Computed values

## Ag4Mg2InGa in P4/mmm
PBEsol results
bulk modulus B0: 85 GPa

## trigonal ScZr₂N₃ (scandium zirconium nitride) in P3̄m1
HSE06 results
V/N: 11.7 Å³ per atom

## triclinic AgMgBO₃ in P1̄
SevenNet-0 (machine-learned potential) results
bulk modulus B0: 101 GPa

## tetragonal Mg₂CdN₂ (magnesium cadmium nitride) in I4/mmm, on the lattice of Mg2ZnN2
PBEsol results
lowest zone-centre optic mode frequency (negative when imaginary): 105.2 cm⁻¹

## monoclinic CdPSeS₂ in C2/m
rVV10 results
remark: without LO-TO splitting
highest-frequency Γ mode without LO–TO splitting: 522 cm⁻¹

## TeAsCl in P63mc, +1.2% uniaxial strain along [1-100]
LDA+SOC results
theoretical energy band gap: 0.79 eV

## trigonal CaMg₅Bi₄ intermetallic in P3̄m1
PET-MAD-S 1.6 (machine-learned potential) results
Hill-averaged shear modulus GH: 18.95 GPa
E_VRH: 48.68 GPa
elastic tensor component C11: 66.16 GPa
elastic tensor component C12: 32.06 GPa
elastic tensor component C13: 19.07 GPa
elastic tensor component C33: 67.37 GPa

## trigonal ScAlN₂ (scandium aluminum nitride) in P3m1, -2.25% uniaxial strain along [11-20], other dimensions held
evGW@r2SCAN results
theoretical energy band gap: 4.94 eV